First-principles data

orthorhombic NbTaN$_{2}$ (#44) | PBEsol | volume: 10.6 Å³/atom
tetragonal PbSnBa$_{2}$O$_{6}$ (#123), (100) in-plane biaxial strain of -1% | PET-MAD-S 1.6 (machine-learned potential) | volume: 14.8 Å³/atom
orthorhombic Co$_{2}$MoHfSi$_{2}$ (#26), (001) in-plane biaxial strain of -0.75% | PBE | volume: 13.3 Å³/atom
orthorhombic In$_{2}$ZnO$_{4}$ (#62), pressure: 4.5 GPa | PBEsol | volume: 12.4 Å³/atom
trigonal SnVTi$_{2}$Se$_{8}$ (#164) | vdW-DF-cx (remark: doubtful: it includes the strain energy of another functional's geometry) | energy of formation: -0.84 eV/atom
Pt2Cu3 (R-3m), +1% biaxial strain in the (11-20) plane | PET-OMat-S (machine-learned potential) | energy relative to the unstrained cell: 2.612 meV/atom | mean in-plane stress, positive in tension: 3.034 GPa
monoclinic W$_{3}$NbO$_{8}$ (#8), in the NbV$_{3}$O$_{8}$ lattice | r2SCAN (remark: doubtful: a control may not isolate what it is meant to, or may not be quite as described) | density of states within about 0.4 eV of the Fermi level: 0.380 states/eV per atom
tetragonal Al$_{2}$TiSc$_{3}$O$_{9}$ (#123) | PBEsol | volume: 10.1 Å³/atom